* Ti2InN (R3m), (11-20) surface, 6.1 Å film: r²SCAN work function 3.5 eV